Relaxed structures from a DFT study of the aqueous equilibrium [Fe(C2H3O2)2(H2O)4]⁺ + C2H3O2⁻ ⇌ [Fe(C2H3O2)3(H2O)3] + H2O; ligand, in any protonation state: acetate

They can include metastable forms and fragments. Learned potentials proposed many of the starting structures.

A dissolved species (6 C, 1 Fe, 15 H and 9 O atoms, sextet), relaxed in B3LYP-D4 in a continuum of water:
31
pbc="F F F"
Fe 0.205 -0.531 -0.318
O -1.152 0.658 -1.11
C -2.203 0.469 -1.842
C -2.939 1.715 -2.255
O -2.594 -0.663 -2.192
H -3.236 2.277 -1.356
H -2.259 2.36 -2.833
H -3.824 1.473 -2.856
O -0.745 -0.702 1.403
C -0.579 -1.426 2.461
C -1.588 -1.215 3.559
O 0.35 -2.251 2.583
H -1.575 -0.157 3.864
H -1.375 -1.857 4.422
H -2.595 -1.431 3.17
O 1.345 0.956 0.298
C 2.33 1.622 -0.211
C 2.897 2.711 0.66
O 2.794 1.391 -1.346
H 3.253 2.27 1.604
H 2.098 3.425 0.914
H 3.72 3.234 0.158
O 1.615 -1.979 0.336
O 1.283 -0.559 -2.143
O -0.838 -2.21 -1.071
H 1.282 -2.202 1.262
H 1.974 0.163 -2.005
H -0.332 -2.754 -1.696
H 1.769 -1.384 -2.305
H 2.509 -1.615 0.44
H -1.589 -1.786 -1.594

A dissolved species (6 C, 1 Fe, 13 H and 8 O atoms, sextet), relaxed in B3LYP-D4 in a continuum of water:
28
pbc="F F F"
Fe 0.258 0.034 0.262
O -1.63 -0.495 0.292
C -2.731 0.069 -0.099
C -3.93 -0.838 -0.174
O -2.807 1.276 -0.396
H -4.832 -0.282 -0.458
H -3.732 -1.631 -0.913
H -4.079 -1.33 0.799
O 0.953 0.837 2.203
C 2.104 0.995 1.695
C 3.246 1.564 2.474
O 2.254 0.66 0.47
H 2.987 1.673 3.534
H 4.13 0.919 2.358
H 3.498 2.551 2.053
O 0.286 0.481 -1.843
C 0.677 -0.696 -2.127
C 0.866 -1.141 -3.54
O 0.867 -1.483 -1.146
H -0.096 -1.546 -3.896
H 1.142 -0.293 -4.18
H 1.619 -1.938 -3.598
O 0.62 -1.711 1.493
O -0.402 2.081 0.211
H 0.235 -1.662 2.384
H 0.278 -2.53 1.098
H -0.418 2.457 1.107
H -1.365 1.976 -0.06

A dissolved species (6 C, 1 Fe, 11 H and 7 O atoms, sextet), relaxed in B3LYP-D4 in a continuum of water:
25
pbc="F F F"
Fe -0.163 -0.245 -0.033
O -1.072 -1.439 -1.598
C 0.066 -1.947 -1.822
C 0.297 -2.991 -2.861
O 1.035 -1.526 -1.089
H 0.522 -3.942 -2.351
H -0.587 -3.116 -3.497
H 1.176 -2.724 -3.466
O -1.731 1.149 -0.069
C -1.111 1.845 -0.941
C -1.698 3.085 -1.521
O 0.027 1.4 -1.31
H -2.303 2.791 -2.396
H -2.359 3.575 -0.795
H -0.907 3.766 -1.86
O 1.08 0.345 1.311
C 1.167 0.194 2.602
C 2.296 0.934 3.262
O 0.375 -0.513 3.247
H 2.297 0.768 4.346
H 2.2 2.009 3.044
H 3.25 0.597 2.827
O -1.1 -1.446 1.337
H -2.067 -1.38 1.409
H -0.692 -1.189 2.225

A dissolved species (6 C, 1 Fe, 15 H and 9 O atoms, sextet), relaxed in B3LYP-D4 in a continuum of water:
31
pbc="F F F"
Fe 0.114 0.268 0.152
O -0.195 -1.154 -1.178
C -0.158 -1.203 -2.47
C -0.52 -2.528 -3.084
O 0.158 -0.224 -3.178
H 0.165 -3.302 -2.703
H -1.537 -2.808 -2.767
H -0.467 -2.487 -4.179
O -1.781 0.885 0.106
C -2.798 0.739 0.887
C -4.05 1.467 0.477
O -2.767 0.038 1.922
H -3.837 2.545 0.408
H -4.865 1.291 1.19
H -4.352 1.129 -0.527
O 2.004 -0.274 0.428
C 2.941 0.068 1.25
C 4.223 -0.715 1.141
O 2.811 0.987 2.086
H 4.62 -0.619 0.118
H 4.967 -0.361 1.865
H 4.011 -1.782 1.311
O -0.4 -0.969 1.758
O 0.643 1.581 -1.39
O 0.47 1.903 1.457
H -1.333 -0.668 2.01
H 0.166 -0.862 2.54
H 0.483 1.032 -2.225
H 0.081 2.37 -1.454
H 1.369 1.686 1.86
H -0.165 1.967 2.188

A dissolved species (6 C, 1 Fe, 15 H and 9 O atoms, sextet), relaxed in B3LYP-D4 in a continuum of water:
31
pbc="F F F"
Fe 0.303 -0.506 -0.323
O -1.157 0.509 -1.178
C -2.169 0.188 -1.918
C -3.051 1.331 -2.344
O -2.413 -0.986 -2.265
H -3.444 1.838 -1.449
H -2.448 2.068 -2.897
H -3.881 0.981 -2.97
O -0.71 -0.818 1.34
C -0.498 -1.507 2.414
C -1.578 -1.428 3.46
O 0.526 -2.198 2.589
H -1.724 -0.376 3.752
H -1.323 -2.029 4.341
H -2.527 -1.781 3.027
O 1.21 1.105 0.364
C 2.103 1.917 -0.101
C 2.483 3.055 0.808
O 2.627 1.781 -1.226
H 2.875 2.647 1.752
H 1.583 3.64 1.054
H 3.234 3.703 0.341
O 1.846 -1.772 0.398
O 1.468 -0.37 -2.09
O -0.475 -2.293 -1.145
H 1.5 -2.035 1.309
H 2.034 0.449 -1.922
H 0.117 -2.732 -1.778
H 2.081 -1.112 -2.217
H 2.684 -1.302 0.543
H -1.272 -1.965 -1.669

A dissolved species (6 C, 1 Fe, 13 H and 8 O atoms, sextet), relaxed in B3LYP-D4 in a continuum of water:
28
pbc="F F F"
Fe 0.057 0.11 0.508
O -0.686 0.452 -1.264
C -0.316 1.188 -2.267
C -1.229 1.155 -3.463
O 0.72 1.878 -2.255
H -2.234 1.487 -3.159
H -1.322 0.117 -3.818
H -0.85 1.795 -4.268
O -1.813 -0.336 1.299
C -2.011 0.877 1.662
C -3.268 1.273 2.363
O -1.079 1.706 1.425
H -3.156 1.014 3.429
H -4.122 0.708 1.966
H -3.438 2.353 2.279
O 0.868 -1.613 0.152
C 2.104 -1.933 -0.106
C 2.351 -3.399 -0.339
O 3.019 -1.094 -0.155
H 1.721 -3.744 -1.173
H 2.047 -3.963 0.556
H 3.408 -3.591 -0.562
O 0.867 -0.07 2.498
O 1.729 1.232 0.068
H 0.941 0.766 2.988
H 2.413 0.513 -0.049
H 1.75 -0.475 2.534
H 1.529 1.595 -0.848

A dissolved species (6 C, 1 Fe, 11 H and 7 O atoms, sextet), relaxed in B3LYP-D4 in a continuum of water:
25
pbc="F F F"
Fe 0.234 -0.119 -0.151
O -1.125 1.359 -0.733
C -1.746 0.526 -1.475
C -2.915 0.934 -2.304
O -1.289 -0.665 -1.488
H -3.551 0.069 -2.532
H -2.526 1.343 -3.251
H -3.487 1.724 -1.799
O 1.59 0.397 -1.76
C 2.243 1.103 -0.937
C 3.474 1.857 -1.314
O 1.801 1.133 0.27
H 4.336 1.383 -0.816
H 3.625 1.847 -2.4
H 3.403 2.889 -0.94
O -0.449 -0.388 1.627
C -0.534 -1.415 2.424
C -1.27 -1.174 3.711
O -0.042 -2.522 2.143
H -0.791 -0.344 4.253
H -1.282 -2.076 4.334
H -2.301 -0.861 3.48
O 1.052 -1.995 -0.139
H 0.684 -2.431 0.695
H 0.866 -2.574 -0.898

A dissolved species (6 C, 1 Fe, 15 H and 9 O atoms, sextet), relaxed in B3LYP-D4 in a continuum of water:
31
pbc="F F F"
Fe 0.296 -0.494 -0.273
O -0.943 0.663 -1.281
C -1.864 0.457 -2.166
C -2.566 1.689 -2.673
O -2.166 -0.68 -2.582
H -3.038 2.21 -1.825
H -1.823 2.377 -3.106
H -3.323 1.434 -3.424
O -0.931 -0.692 1.258
C -0.923 -1.388 2.347
C -2.116 -1.202 3.247
O 0.004 -2.167 2.65
H -2.194 -0.14 3.528
H -2.035 -1.822 4.148
H -3.031 -1.461 2.693
O 1.264 1.021 0.538
C 2.328 1.69 0.231
C 2.711 2.781 1.196
O 3.006 1.459 -0.791
H 1.876 3.493 1.287
H 3.615 3.305 0.864
H 2.876 2.341 2.192
O 1.621 -1.869 0.647
O 1.672 -0.476 -1.884
O -0.557 -2.187 -1.221
H 1.783 -2.682 0.142
H 2.328 0.24 -1.608
H 0.061 -2.697 -1.769
H 2.18 -1.296 -1.995
H 1.118 -2.137 1.481
H -1.23 -1.772 -1.849

A dissolved species with 12 outer waters (6 C, 1 Fe, 39 H and 21 O atoms, sextet), relaxed in B3LYP-D4 in a continuum of water:
67
pbc="F F F"
Fe 0.362 0.561 -0.509
O 0.17 -1.051 -1.719
C 0.216 -1.202 -2.999
C -0.244 -2.531 -3.536
O 0.63 -0.308 -3.772
H 0.471 -3.306 -3.218
H -1.221 -2.791 -3.104
H -0.302 -2.514 -4.631
O -1.553 1.085 -0.818
C -2.606 1.123 -0.087
C -3.845 1.679 -0.735
O -2.628 0.719 1.104
H -3.644 2.707 -1.074
H -4.695 1.671 -0.043
H -4.083 1.083 -1.63
O 2.26 0.019 0
C 3.245 0.702 0.482
C 4.544 -0.032 0.68
O 3.143 1.906 0.809
H 4.715 -0.753 -0.131
H 5.381 0.673 0.757
H 4.472 -0.598 1.624
O -0.297 -0.495 1.089
O 1.032 1.663 -2.116
O 0.58 2.355 0.511
H -1.186 -0.147 1.357
H 0.238 -0.781 1.889
H 0.961 1.039 -2.895
H 0.458 2.46 -2.328
H 1.551 2.381 0.738
H 0.059 2.412 1.368
O -3.959 -1.694 1.559
H -4.469 -1.641 2.381
H -3.566 -0.801 1.448
O -0.051 -3.451 -0.195
H 0.815 -3.322 0.249
H -0.129 -2.641 -0.741
O 1.131 -1.434 3.094
H 1.73 -1.942 2.503
H 0.526 -2.104 3.51
O 1.013 1.104 4.233
H 1.839 1.594 4.012
H 1.137 0.208 3.852
O -1.07 0.592 -5.753
H -0.405 0.217 -5.133
H -0.55 1.021 -6.449
O -1.976 -3.649 1.773
H -1.318 -3.525 1.046
H -2.648 -2.938 1.662
O 2.365 -2.62 0.927
H 2.395 -1.749 0.47
H 3.237 -3.019 0.79
O -0.842 2.418 2.739
H -0.242 1.887 3.327
H -1.547 1.811 2.451
O -0.566 3.689 -2.687
H -0.15 4.366 -3.243
H -1.261 3.27 -3.26
O -0.616 -3.26 4.075
H -1.227 -2.877 4.722
H -1.162 -3.407 3.255
O -2.425 2.375 -4.161
H -2.982 2.926 -4.731
H -1.957 1.756 -4.777
O 3.281 2.548 3.517
H 3.366 2.344 2.56
H 4.103 2.223 3.915

A dissolved species with 12 outer waters (6 C, 1 Fe, 35 H and 19 O atoms, sextet), relaxed in B3LYP-D4 in a continuum of water:
61
pbc="F F F"
Fe 0.302 0.654 -0.891
O -0.686 0.862 -2.839
C 0.037 -0.077 -3.299
C -0.156 -0.618 -4.675
O 0.906 -0.559 -2.503
H -0.969 -1.362 -4.627
H -0.468 0.181 -5.361
H 0.754 -1.115 -5.034
O -0.88 2.447 -0.532
C 0.127 3.153 -0.849
C 0.101 4.641 -0.767
O 1.177 2.518 -1.205
H 0.302 4.919 0.281
H 0.876 5.084 -1.405
H -0.894 5.021 -1.034
O 2.098 -0.077 -0.089
C 1.846 0.285 1.112
C 2.793 -0.019 2.222
O 0.741 0.876 1.297
H 2.547 0.563 3.118
H 3.826 0.172 1.9
H 2.706 -1.093 2.452
O -1.106 -0.606 -0.266
H -1.772 -0.99 -0.937
H -1.665 -0.307 0.525
O 0.357 -2.719 3.445
H -0.207 -3.405 3.833
H 0.282 -2.847 2.461
O -4.462 -1.61 0.544
H -5.341 -1.204 0.542
H -3.891 -0.991 1.056
O -2.628 0.078 1.748
H -2.739 1.059 1.709
H -2.028 -0.083 2.522
O -2.583 2.816 1.539
H -3.344 3.402 1.415
H -2.081 2.829 0.691
O -2.966 -1.574 -1.774
H -3.626 -1.615 -1.04
H -3.245 -0.818 -2.344
O -0.676 -0.181 3.619
H -0.328 -1.107 3.614
H -0.105 0.287 2.982
O 4.692 -2.817 0.597
H 4.831 -1.989 0.074
H 5.445 -3.387 0.378
O -3.393 0.654 -3.365
H -2.444 0.881 -3.241
H -3.881 1.355 -2.907
O 2.365 -3.594 -0.641
H 2.404 -4.548 -0.805
H 3.214 -3.377 -0.18
O 4.696 -0.53 -0.908
H 3.772 -0.31 -0.651
H 5.23 0.207 -0.573
O -0.034 3.202 2.807
H 0.361 2.448 2.329
H -0.962 3.196 2.5
O 0.102 -2.963 0.772
H -0.256 -2.136 0.39
H 0.927 -3.161 0.267
